First-principles data

According to DFT-PBE, ordered BaSr0.5Ca1.5Hg2 (Pm, monoclinic) (remark: doubtful: it relaxed to a cell whose proportions differ from the given one's by over 8%) has a formation energy of -0.56 eV/atom.

At the DFT (LDA) level, a (010)-oriented AuCuSn2 surface (Pnnm, orthorhombic) (14.4 Å thick) shows a surface energy of 0.86 J/m2.

According to DFT-PBE, the (100) surface of anatase HfO2 (I41/amd) (4.0 Å film) has an electron affinity of 2.89 eV. Experimentally, HfO2 (phase not stated) has an electron affinity of 2.5 eV.

According to PET-OMAD-S (machine-learned potential), a freestanding sheet of HfPtS2Te2 (Pm, monoclinic) (1L) (remark: doubtful: it includes the strain energy of another functional's geometry) has a formation energy of -0.71 eV/atom.